Task: estimate the HSE06 result for the Si-O pair (Si(Al)–O(N)) in wurtzite aluminum nitride (P6_3mc) (charge -1, spin 1/2, about Cs symmetry, nucleus: Al with 1 O at 1.82 Å and 3 N at 1.90 to 1.98 Å, 2.87 Å from the atom with the most spin, mean of 2 alike).
Answer: ²⁷Al nuclear quadrupole coupling constant (NQCC) -3.73 MHz, quadrupolar asymmetry parameter ηQ 0.83, spin density integrated over the atom's Voronoi cell 0.122 electrons, PAW-sphere s spin population of the atom 0.009 electrons, Np↑ − Np↓ in the atom's PAW sphere 0.022 electrons and d-orbital spin population in the atom's PAW sphere 0.010 electrons